Calculated properties

Q: What does rev-vdW-DF2 give for an ordered monolayer of the carboxylic acid C13H10O2 (R-COOH → RCOO* + H*, R = biphenyl-4-yl, H* on a surface anion) on bare (001) surface of the monoclinic polymorph of HfO$_{2}$ (3.79 molecules/nm², 2 per cell) (remark: this kind of calculation missed its lab check; includes a rearrangement of the surface)?
A: The monolayer thickness (from the uncoated surface's top atom to the molecules', not counting H) is 9.0 Å.

Q: What does rev-vdW-DF2 give for an ordered monolayer of the phosphonic acid C18H39O3P (R-PO(OH)2 → RPO3H* + H*, R = octadecyl, H* on a surface anion) on bare (001) surface of the monoclinic polymorph of ZrO$_{2}$ (3.73 molecules/nm², 1 per cell) (remark: this kind of calculation missed its lab check; includes a rearrangement of the surface)?
A: The monolayer thickness (from the uncoated surface's top atom to the molecules', not counting H) is 17.2 Å.

Q: What does rev-vdW-DF2 give for an ordered monolayer of the alcohol C8H18O (R-OH → RO* + H*, R = octyl, H* on a surface anion) on bare wurtzite ZnO(10-10) (3.98 molecules per nm², 2 per cell) (remark: this kind of calculation missed its lab check; protons moved, so the layer isn't quite the equation's product)?
A: The monolayer thickness (from the uncoated surface's top atom to the molecules', not counting H) is 8.4 Å.

Q: What does rev-vdW-DF2 give for an ordered monolayer of the amine C12H27N (R-NH2 → RNH2*, R = dodecyl) on bare Al(111) (4.84 molecules per nm², 1 per cell) (remark: this kind of calculation missed its lab check)?
A: The monolayer thickness (from the uncoated surface's top atom to the molecules', not counting H) is 15.2 Å.

Q: What does rev-vdW-DF2 give for an ordered monolayer of the phosphonic acid C18H39O3P (R-PO(OH)2 → RPO3H* + H*, R = octadecyl, H* on a surface anion) on bare TiO$_{2}$(110) in the rutile structure (3.49 molecules/nm², 2 per cell) (remark: this kind of calculation missed its lab check; sensitive to the slab's thickness; protons moved, so the layer isn't quite the equation's product)?
A: The monolayer thickness (from the uncoated surface's top atom to the molecules', not counting H) is 16.2 Å.

Q: What does rev-vdW-DF2 give for an ordered monolayer of the phosphonic acid C12H11O3P (R-PO(OH)2 → RPO3H* + ½ H2, R = biphenyl-4-yl) on bare (111)-oriented nickel surface (4.81 molecules/nm², 2 per cell) (remark: this kind of calculation missed its lab check)?
A: The monolayer thickness (from the uncoated surface's top atom to the molecules', not counting H) is 10.9 Å.

Q: What does rev-vdW-DF2 give for an ordered monolayer of the alkyne C8H6 (R-C≡CH → RCC* + ½ H2, R = phenyl) on unfunctionalized RuAl(110) (3.19 molecules/nm², 2 per cell) (remark: this kind of calculation missed its lab check; r2SCAN+rVV10's magnetism here may be an artefact)?
A: The monolayer thickness (from the uncoated surface's top atom to the molecules', not counting H) is 5.6 Å.

Task: estimate the rev-vdW-DF2 result for an ordered monolayer of the sulfonic acid C6H6O3S (R-SO3H → RSO3* + ½ H2, R = phenyl) on bare (111)-oriented rhodium surface (3.22 molecules/nm², 1 per cell) (remark: this kind of calculation missed its lab check).
Answer: monolayer thickness (from the uncoated surface's top atom to the molecules', not counting H) 7.2 Å

Q: What does rev-vdW-DF2 give for an ordered monolayer of the phosphonic acid C8H19O3P (R-PO(OH)2 → RPO3H* + ½ H2, R = octyl) on bare Pt(111) (4.28 molecules per nm², 2 per cell) (remark: this kind of calculation missed its lab check; includes a rearrangement of the surface)?
A: The monolayer thickness (from the uncoated surface's top atom to the molecules', not counting H) is 10.7 Å.

Q: What does rev-vdW-DF2 give for an ordered monolayer of the amine C18H39N (R-NH2 → RNH2*, R = octadecyl) on bare β-Ga$_{2}$O$_{3}$(010) (1.46 molecules/nm², 1 per cell) (remark: this kind of calculation missed its lab check)?
A: The monolayer thickness (from the uncoated surface's top atom to the molecules', not counting H) is 7.5 Å.

Q: What does rev-vdW-DF2 give for an ordered monolayer of the amine C10H6F17N (R-NH2 → RNH2*, R = 1H,1H,2H,2H-perfluorodecyl) on bare Co(0001) (3.81 molecules per nm², 2 per cell) (remark: this kind of calculation missed its lab check)?
A: The monolayer thickness (from the uncoated surface's top atom to the molecules', not counting H) is 14.2 Å.

Q: What does rev-vdW-DF2 give for an ordered monolayer of the amine C12H27N (R-NH2 → RNH2*, R = dodecyl) on unfunctionalized AlN(10$\bar{1}$0) (3.24 molecules/nm², 1 per cell) (remark: this kind of calculation missed its lab check; protons moved, so the layer isn't quite the equation's product)?
A: The monolayer thickness (from the uncoated surface's top atom to the molecules', not counting H) is 10.6 Å.

Task: estimate the rev-vdW-DF2 result for an ordered monolayer of the phosphonic acid C6H7O3P (R-PO(OH)2 → RPO3H* + ½ H2, R = phenyl) on unfunctionalized ZrN(100) (3.18 molecules/nm², 1 per cell) (remark: this kind of calculation missed its lab check).
Answer: monolayer thickness (from the uncoated surface's top atom to the molecules', not counting H) 6.6 Å

Task: estimate the rev-vdW-DF2 result for an ordered monolayer of the thiol C2H6S (R-SH → RS* + ½ H2, R = ethyl) on bare (111)-oriented iridium surface (5.24 molecules/nm², 1 per cell) (remark: this kind of calculation missed its lab check).
Answer: monolayer thickness (from the uncoated surface's top atom to the molecules', not counting H) 4.6 Å

Task: estimate the rev-vdW-DF2 result for an ordered monolayer of the thiol C8H18S (R-SH → RS* + ½ H2, R = octyl) on bare Re(0001) (4.36 molecules per nm², 2 per cell) (remark: this kind of calculation missed its lab check).
Answer: monolayer thickness (from the uncoated surface's top atom to the molecules', not counting H) 9.8 Å

Q: What does rev-vdW-DF2 give for an ordered monolayer of the alcohol C10H5F17O (R-OH → RO* + ½ H2, R = 1H,1H,2H,2H-perfluorodecyl) on bare Cu(100) (2.63 molecules per nm², 1 per cell) (remark: this kind of calculation missed its lab check)?
A: The monolayer thickness (from the uncoated surface's top atom to the molecules', not counting H) is 10.6 Å.

Task: estimate the rev-vdW-DF2 result for an ordered monolayer of the thiol C18H38S (R-SH → RS* + ½ H2, R = octadecyl) on bare Ta(110) (3.72 molecules per nm², 2 per cell) (remark: this kind of calculation missed its lab check).
Answer: monolayer thickness (from the uncoated surface's top atom to the molecules', not counting H) 17.3 Å

Task: estimate the rev-vdW-DF2 result for an ordered monolayer of the carboxylic acid C19H38O2 (R-COOH → RCOO* + ½ H2, R = octadecyl) on bare (110)-oriented niobium surface (3.72 molecules/nm², 2 per cell) (remark: this kind of calculation missed its lab check; a carboxylate has bent over, and binds through its carbon too).
Answer: monolayer thickness (from the uncoated surface's top atom to the molecules', not counting H) 17.0 Å

Q: What does rev-vdW-DF2 give for an ordered monolayer of the alkyne C6H10 (C-H* + R-C≡CH → C-CH=CHR*, R = butyl) on diamond(111) with each outermost C atom bearing one H (4.56 molecules/nm², 1 per cell) (remark: this kind of calculation missed its lab check)?
A: The monolayer thickness (from the uncoated surface's top atom to the molecules', not counting H) is 6.9 Å.

Task: estimate the rev-vdW-DF2 result for an ordered monolayer of the carboxylic acid C9H18O2 (R-COOH → RCOO* + H*, R = octyl, H* on a surface anion) on bare GeO$_{2}$(110) in the rutile structure (4.2 molecules/nm², 3 per cell) (remark: this kind of calculation missed its lab check; sensitive to the slab's thickness; protons moved, so the layer isn't quite the equation's product).
Answer: monolayer thickness (from the uncoated surface's top atom to the molecules', not counting H) 8.5 Å

Q: What does rev-vdW-DF2 give for an ordered monolayer of the thiol C12H26S (R-SH → RS* + ½ H2, R = dodecyl) on clean Ta-terminated θ-TaN(0001) (3.84 molecules/nm², 2 per cell) (remark: this kind of calculation missed its lab check)?
A: The monolayer thickness (from the uncoated surface's top atom to the molecules', not counting H) is 12.3 Å.

Task: estimate the rev-vdW-DF2 result for an ordered monolayer of the carboxylic acid C13H10O2 (R-COOH → RCOO* + ½ H2, R = biphenyl-4-yl) on bare (111)-oriented gold surface (4.58 molecules/nm², 2 per cell) (remark: this kind of calculation missed its lab check; without the herringbone reconstruction).
Answer: monolayer thickness (from the uncoated surface's top atom to the molecules', not counting H) 11.2 Å